{"formula": "SnF4(001) surface", "case": "top Sn atom (originally bonded to 6 F) carrying 1 OH (the surface has 1 F fewer), 1.65 nm² surface cell", "xc": "r²SCAN+rVV10", "Bader atomic charge of Sn [e]": 2.83, "Σq_Bader over the ligands [e]": -0.62, "outward shift of the Sn atom [Å]": 0.09, "length of the shortest bond between Sn and a surface atom [Å]": 2.03, "number of unbroken bonds between the Sn atom and the surface": 3}